Simulation summary

We ran r²SCAN on MnP-type nickel monosilicide and found that its elastic shear modulus is 92 GPa and its Young's modulus is 236 GPa. Experimentally, NiSi (Pnma) has a Young's modulus of 132 GPa (average for polycrystalline thin film). We ran r²SCAN on Ag6Al7O12 (space group C2/m) and found that its elastic shear modulus is 46.3 GPa and its Young's modulus is 126 GPa. We ran r2SCAN+U on O$_{5}$Pb$_{2}$W (space group C2/m) and found that its elastic shear modulus is 16 GPa and its Young's modulus is 41 GPa. We ran r2SCAN+rVV10 on NdScTe$_{6}$ (space group Pm) and found that its elastic shear modulus is 11 GPa and its Young's modulus is 29 GPa. We ran r²SCAN on NaZnSb (space group Pnma) and found that its elastic shear modulus is 23 GPa and its Young's modulus is 58 GPa. We ran r²SCAN on MgHf5N6 (space group C2/m) and found that its elastic shear modulus is 180 GPa and its Young's modulus is 440 GPa. When Be$_{3}$N$_{6}$Ti$_{4}$ (space group R3m) is calculated with r²SCAN, the elastic shear modulus is 187 GPa and the Young's modulus is 454 GPa. When Nb$_{3}$Ni$_{2}$V (space group Fmm2) is calculated with r²SCAN, the elastic shear modulus is 69 GPa and the Young's modulus is 184 GPa.